Calculated properties

We ran r²SCAN on the Σ9 (114)[1-10] symmetrical tilt grain boundary of face-centred cubic Rh and found that its largest interstitial void radius, measured to the nearest nucleus is 2.01 Å.